First-principles data

hydroxylated m-ZrO2(-111), bridging OH coverage 4.5 nm⁻², reaction C4H10O3P* + H2 → BuPO3H2 + H* at a full inhibitor layer of butylphosphonic acid (bound by BuPO3H2 + OH* → PC4H10O3* + H2O; 4.5 per nm²), A = 1.33 nm², P = 10 Pa | transition-state theory on r2SCAN+rVV10 (remark: this method missed its lab check on layers' densities and losses; an unconfirmed saddle; the reference surface relaxed to a lower form; the saddle may be that of another motion; with estimated vibrations) | activation energy of the reaction from the adsorbed state, from the local Arrhenius slope at 250 °C: 2.77 eV | lg(A/s⁻¹) for the forward reaction of the adsorbed reactant, T = 250 °C: 10.6 | base-10 logarithm of the unimolecular rate constant from the adsorbed state in s⁻¹ at 250 °C: -16.1 | log10 of the reactive sticking coefficient at 250 °C: -29.6
Si, indium substitutional neighboring a zinc substitutional, charge 0, spin 1/2, about Cs symmetry, nucleus: Si with 4 Si at 2.35 to 2.36 Å, 3.78 Å from the atom with the most spin, mean of 2 alike | r2SCAN on HSE06 geometries (remark: the cell is far too small for this state; the isotropic part lacks core polarization) | ²⁹Si a_iso: -4.18 MHz | b(²⁹Si) (A∥ = a + 2b): -1.92 MHz
β-Si3N4(0001) with 6.0 F and 6.0 NH per nm², reaction Si* + F* + HNMe2(g) → Si(NMe2)* + HF(g) at a top Si atom (originally bonded to 3 N and 1 F), 1.50 nm² cell | RPBE//r2SCAN+rVV10 (remark: not checked against measurements) | reaction energy of the ligand's uptake: 1.52 eV
SiMe3Cl adsorbed on fluorinated bixbyite Y2O3(111), with 3.1 bridging F per nm², coverage 0.52 per nm², intact | RPBE-D3//r2SCAN+rVV10 (remark: not checked against measurements; at best metastable, as a reacted form is lower in r2SCAN+rVV10) | adsorbate binding energy E_b (more negative = stronger binding): -0.85 eV
the reaction cyclo[C(CC)CCC(CH)CHCH]* + O* → cyclo[C(C)CCC(CC)CHCH]* + OH* on Ru(10-15) | harmonic transition-state theory on r2SCAN+rVV10//rev-vdW-DF2 (remark: the same calculation in rev-vdW-DF2 missed its lab check on barriers) | log10 of the forward rate constant in s⁻¹ at 200 °C, per site at unit coverages: -5.3 | log10 of the forward rate constant in s⁻¹ at 300 °C, per site at unit coverages: -2.0 | log10 of the forward rate constant in s⁻¹ at 400 °C, per site at unit coverages: 0.3 | common logarithm of the rate constant of the back reaction in s⁻¹ per site, at 300 °C and unit coverages: 2.1
La/Ta co-substituted Pca2₁ Hf0.5Zr0.5O2 (La on 6.25% of cation sites, Ta on 6.25% of cation sites), σ = 0, Hf14Zr14La2Ta2O64 SQS (one configuration), monodomain, direction 1 = longest axis, direction 3 = +P defined from the fluorite structure | DFT-PBEsol (remark: not checked against measurements) | 33 component of the piezoelectric strain tensor d: -2.9 pm/V | 31 component of the piezoelectric strain tensor d: -3.4 pm/V | 32 component of the piezoelectric strain tensor d: -1.8 pm/V | 15 component of the piezoelectric strain tensor d: -3.1 pm/V | 24 component of the piezoelectric strain tensor d: 9.4 pm/V | effective d33,f of a film clamped by its substrate, along c: -4.59 pm/V
HfO2(-111) (monoclinic, hydroxylated, 2.3 terminal OH nm⁻² + 2.3 bridging OH nm⁻²), C atom (in C9H24HfN3; bonded to 3 H and C; one of 3 alike) of the adsorbed product of the step O-H* + Hf(NEtMe)4 → O-Hf(NEtMe)3* + HNEtMe, coverage 0.76 × 10¹⁴ cm⁻² | r2SCAN on r2SCAN+rVV10 geometries (remark: the product may have lower forms) | Bader charge on C in the ground state: -0.01 e | Bader charge on C in the core-hole state, including the charge of the hole: -1.07 e | gain in QTAIM electron population of the adsorbate due to the core hole (exaggerates the charge transfer): 0.12 | CLS_max − CLS_min for C 1s over like atoms (initial state): 0.13 eV
bare (110)-oriented tungsten surface, C atom (in C2H6N; bonded to 3 H and N; one of 2 alike) of reacted Ta(NMe2)5 (split into C8H24N4Ta (on W) and C2H6N (on W)), coverage 0.88 × 10¹⁴ cm⁻² | RPBE ΔSCF on r2SCAN+rVV10 geometries (remark: not checked against measurements; other products may be lower) | C 1s binding energy shift relative to C bonded to 3 H and N in gas-phase Ta(NMe2)5, with the work function of the adsorbate-free surface added: -0.54 eV
a 5-atom Al cluster on bare tetragonal W2N(001), of the β-Mo2N type, lowest flat-lying form | DFT-PBEsol (remark: the surface is metastable, as it has a lower form) | shortest Al-Al internuclear distance in the cluster: 2.96 Å | distance to the nearest surface N atom: 1.94 Å | sum of the Bader charges of the cluster atoms: 3.91 e | net Hirshfeld spin moment of the cluster: 0.0 Bohr magnetons | E_adh, frozen free-cluster reference (positive = bound): 15.86 eV
single Au adatom on a free-standing pristine 1T-HfS2 monolayer | rev-vdW-DF2 on r2SCAN+rVV10 geometries (remark: the same calculation in r2SCAN+rVV10 missed its lab check; may not be converged) | adsorption energy at the most stable site, relative to the isolated atom (positive = bound): 1.18 eV | energy at the penetration transition state, referenced to the free atom: 1.15 eV
elementary step SiFI2* + * → SiI2* + F* on tetragonal WSi2(112) with Si termination | r2SCAN+rVV10//rev-vdW-DF2 (remark: the same calculation in rev-vdW-DF2 missed its lab check; the surface itself rearranges) | activation energy from the adsorbed reactant: 1.06 eV
OH-terminated amorphous SiO2 (4.1 OH nm⁻²), reaction O-H* + HfI4 → O-HfI3* + HI, cell footprint 1.45 nm² | optB88-vdW//r2SCAN+rVV10 (remark: not checked against measurements; one patch of a glass that a learned potential made; the slab has a lower form) | reaction energy from the separated reactants to the adsorbed products: -1.01 eV | overall reaction energy, separated reactants to separated products: -0.64 eV | ΔE_des (gaseous product): 0.37 eV
the aqueous cleavage of the Si-C bond of SiF3-CH3 (a cluster model of a low-k organosilicate) by OH⁻, 4 further explicit waters, etchant at 1 mol/L, associative path | ωB97M-V/SMD//B3LYP-D4 (remark: this method missed its lab check; the change with temperature is unreliable) | overall free-energy barrier ΔG‡ (80 °C, largest climb from the reactants or any earlier minimum): 137.0 kJ mol⁻¹ | log10 of the reaction rate per bond in 1/s from the Eyring equation at 80 °C with 1 M etchant: -7.4
an interstitial O2 molecule in amorphous In-Ga oxide (In:Ga = 1:2) | HISS (remark: a learned potential made the glass; not checked against measurements, and a related check on crystals missed) | standard deviation over sites beside voids of the effective correlation energy U: 0.44 eV
C54 Si2Ti, titanium-site zirconium | DFT-PBEsol (remark: not checked against measurements) | Ω_rel: 7.7 Å^3 | dE_f/dε for biaxial strain in the (001) plane, tension positive: -118 meV/% | formation energy change per unit tensile strain under [100] uniaxial stress: -57 meV/%
V_O defect in amorphous In-Ga-Zn oxide, In/Ga/Zn = 2/1/1, simulation cell of 171 atoms, sample ID 6 | DFT-HSE06 (remark: a learned potential made the glass; not checked against measurements) | macroscopic migration barrier, highest saddle on the easiest long-range path minus deepest-site energy, q = +2: 1.14 eV